Crystal & Symmetry & System & Theory & Remark & E_surf [J/m^2] \\
\hline
orthorhombic CrGeTe₂(001) slab & Pnnm, No. 58 & d_slab = 4.0 Å & PET-OMat-S (machine-learned potential) & - & 0.17 \\
NaBiS2 & Fdd2 & (100) surface, 10.2 Å film & r2SCAN & doubtful: it includes the strain energy of another functional's geometry & 0.57 \\
rutile-type chromium(IV) oxide(100) slab & - & d_slab = 6.6 Å & PET-OMat-S (machine-learned potential) & - & 1.23 \\
cubic AuLa(110) slab & Pm3̄m, No. 221 & d_slab = 21.0 Å & RPBE & doubtful: it includes the strain energy of another functional's geometry & 0.49 \\
ScGaZnO4 & R3m & (11-20) surface, 4.9 Å film & PBEsol & - & 1.29 \\
C49-titanium disilicide(001) slab & - & d_slab = 9.0 Å & MACE-MPA-0 (machine-learned potential) & - & 1.90 \\
B2 cobalt monoaluminide(110) slab & Pm3̄m, No. 221 & d_slab = 12.1 Å & PBE & - & 2.13 \\
trigonal AlSc₂N₃(101̄0) slab & P3̄m1, No. 164 & d_slab = 8.0 Å & PBEsol & - & 3.22 \\
orthorhombic BiZn(010) slab & Pbca, No. 61 & d_slab = 4.1 Å & WC & doubtful: it includes the strain energy of another functional's geometry & 0.35 \\
WGe2 & I4/mmm & (100) surface, 6.7 Å film & PBE & - & 1.94 \\
trigonal GaInN₂(112̄0) slab & P3m1, No. 156 & d_slab = 10.1 Å & PBEsol & - & 1.36 \\
monoclinic GeSi₂C₂Sn(010) slab & Cm, No. 8 & d_slab = 6.9 Å & PBEsol & - & 1.34 \\